Calculated properties

We ran r2SCAN+D3(BJ) on Al3 Zr2 in P4/m and found that its DOS near EF (about ±0.2 eV) is 0.483 states/eV per atom.